First-principles data

According to PBEsol on rescaled r²SCAN geometries, the W-O pair (W on Mo's site and interstitial O) in Mo (Im-3m) (108-site supercell, 3.54 Å apart, sharing 2 host neighbours, O beside 6 Mo) (remark: not checked against measurements) has a binding energy (positive if they attract) of -0.015 eV. At the HSE06+rVV10 on r²SCAN+rVV10 geometries level, one Nb atom on free-standing monolayer 1H-WS2 with a vacancy of one W and all its six S neighbours (remark: the same calculation in r2SCAN+rVV10 missed its lab check; includes a lasting relaxation of the sheet; the empty opening is metastable) shows a binding energy (at its deepest site, against the free atom, positive if bound) of 8.43 eV, an energy relative to the free atom (at the transition state for passing through) of -8.21 eV, an energy relative to an adatom on the pristine sheet (at its deepest site) of -6.33 eV and an energy relative to an adatom on the pristine sheet (at the transition state for passing through) of -6.11 eV. At the DFT-r2SCAN level, the Mn_Cu–Ti_Cu defect pair in Cu (copper) (#225) (separated by 2.67 Å in a supercell with 108 lattice sites, nominal site-to-site distance 2.53 Å, 4 host atoms adjacent to both, local moments oppositely aligned) (remark: this method missed its lab check on indium's pairs in Cu and Ag) shows a binding energy (positive if they attract) of -0.090 eV. At the RPBE on r²SCAN+rVV10 geometries level, one calcium atom on free-standing monolayer 1H-MoSe$_2$ with a vacancy of one molybdenum and all its six selenium neighbours (remark: the same calculation in r2SCAN+rVV10 missed its lab check; the empty opening is metastable) shows a binding energy (at its deepest site, against the free atom, positive if bound) of 4.65 eV, an energy relative to the free atom (at the transition state for passing through) of -4.40 eV, an energy relative to an adatom on the pristine sheet (at its deepest site) of -4.21 eV and an energy relative to an adatom on the pristine sheet (at the transition state for passing through) of -3.96 eV. At the RPBE-D3(0) on r²SCAN+rVV10 geometries level, one Br atom on free-standing graphene with a four-atom hole (one C and its three neighbours) whose 6 rim atoms each carry one H (remark: barely checked against measurements) shows a binding energy (at its deepest site, against the free atom, positive if bound) of 1.40 eV, an energy relative to ½ Br2 (at its deepest site) of -0.29 eV and an energy relative to an adatom on the pristine sheet (at its deepest site) of -0.60 eV. At the RPBE on rescaled r²SCAN geometries level, the Ti_Al-C_i pair in RuAl (ruthenium monoaluminide) (#221) (CsCl prototype, 108-site supercell, pair distance 3.39 Å, 2 common host neighbours, C coordinated by 2 Al and 4 Ru) (remark: not checked against measurements) shows a binding energy (positive if they attract) of -0.008 eV. At the RPBE on r²SCAN+rVV10 geometries level, single Sr atom on freestanding 1H-phase MoSe$_2$ monolayer with two Se vacancies on opposite faces at nearest sites (remark: the same calculation in r2SCAN+rVV10 missed its lab check) shows a binding energy (at its deepest site, against the free atom, positive if bound) of 2.53 eV, an energy relative to the free atom (at the transition state for passing through) of 2.14 eV, an energy relative to an adatom on the pristine sheet (at its deepest site) of -2.12 eV and an energy relative to an adatom on the pristine sheet (at the transition state for passing through) of 2.55 eV. According to RPBE on rescaled r²SCAN geometries, the B-N pair (interstitial B and interstitial N) in Ru (P63/mmc) (96-site supercell, 3.53 Å apart, sharing 1 host neighbour, B beside 6 Ru, N beside 6 Ru) (remark: not checked against measurements; may not be converged with the cell's size) has a binding energy (positive if they attract) of -0.060 eV.